We ran PBE0@PBE on the tantalum oxide Ta₂O₅ in Pmm2, #25 ((001) biaxial strain, ε∥ = +3.6%, ε⊥ = 0) and found that its computed bandgap is 4.29 eV. In the lab, unstrained Ta2O5 (orthorhombic) shows a band gap of 4.1 eV. We ran r2SCAN+rVV10 on Ga₃B₃N₄P₂ in P3m1, #156 (at 3 GPa) and found that its computed bandgap is 0.00 eV.